DFT results

With PET-MAD-S 1.6 (machine-learned potential), we obtain for CaMgS2 (P4/mmm) (biaxial ε∥ = +2.4%, (001) plane) a volume of 21.4 Å³ per atom.
With DFT (LDA), we obtain for Re3Ag (Cmmm) a ΔEf of 0.46 eV per atom.